Simulation summary

crystal & symmetry & method & calculated band gap [eV] \\
\hline
NTaTi & P3m1 & HSE06 & 0.0 \\